First-principles data

Calculations on the (11-20) surface of TiCoSi4 [R-3m] (9.0 Å film) with PBEsol yield an electron work function of 4.51 eV.